First-principles data

DFT-r2SCAN predicts that monoclinic RhLiNaF5 (No. 15) has an electron effective mass of 3.20 electron masses.
DFT-r2SCAN gives triclinic Bi9Si6O26 (No. 1) an electron effective mass of 5.80 electron masses.
r2SCAN+rVV10 predicts that trigonal NaRbCsAs (No. 164) has an electron effective mass of 0.18 electron masses.
DFT-r2SCAN predicts that RbThTcN4 (P21/m) has an electron effective mass of 1.70 electron masses.
DFT-r2SCAN predicts that orthorhombic SbO5P (No. 19) has an electron effective mass of 0.51 electron masses.
r2SCAN+rVV10 predicts that Rb3AcBi2Se6 (C2/m) has an electron effective mass of 0.73 electron masses.
r2SCAN+rVV10 predicts that monoclinic AuBO3 (No. 14) has an electron effective mass of 1.10 electron masses.
r2SCAN+rVV10 predicts that Cs2Rb5O2Cl3 (I4/mmm) has an electron effective mass of 0.45 electron masses.
DFT-r2SCAN predicts that SrRh2(P2O7)2 (P-1) has an electron effective mass of 1.50 electron masses.
r2SCAN+rVV10 gives triclinic C22H13IO2 (No. 2) an electron effective mass of 6.60 electron masses.
r2SCAN+rVV10 gives CePI (C2/m) an electron effective mass of 1.70 electron masses.
DFT-r2SCAN predicts that triclinic RbSb2PO12S2 (No. 2) has an electron effective mass of 1.60 electron masses.
r2SCAN+U+rVV10 predicts that tetragonal CrMnTl2Br6 (No. 87) has an electron effective mass of 2.80 electron masses.
DFT-r2SCAN gives monoclinic ThNa2Cs2O4 (No. 12) an electron effective mass of 0.53 electron masses.
r2SCAN+rVV10 predicts that orthorhombic HgAg2SI2 (No. 36) has an electron effective mass of 0.28 electron masses.
r2SCAN+rVV10 predicts that triclinic C18H15NO3 (No. 2) has an electron effective mass of 2.90 electron masses.
r2SCAN+rVV10 predicts that tetragonal Sr8Sb4OF2 (No. 139) has an electron effective mass of 0.29 electron masses.
r2SCAN+rVV10 gives orthorhombic NpZnKSe3 (No. 63) an electron effective mass of 0.46 electron masses.
DFT-r2SCAN gives orthorhombic Al2SeO6 (No. 58) an electron effective mass of 0.74 electron masses.
r2SCAN+rVV10 predicts that Cs3Sc3NpS8 (R-3m) has an electron effective mass of 3.60 electron masses.
r2SCAN+U predicts that CrOF (P21/c) has an electron effective mass of 4.30 electron masses.
r2SCAN+U gives K2NiCl3F (Immm) an electron effective mass of 14.00 electron masses.
DFT-r2SCAN predicts that orthorhombic GeO2 (No. 33) has an electron effective mass of 0.48 electron masses.
DFT-r2SCAN gives rhombohedral Ca3TeO6 (No. 146) an electron effective mass of 0.60 electron masses.